According to HSE, Se on S's site in 1T-HfS2 (P-3m1) has a nearest-neighbor Se-Hf distance (charge state 0) of 2.65 Å and an off-centre displacement of the Se atom at charge 0 of 0.14 Å.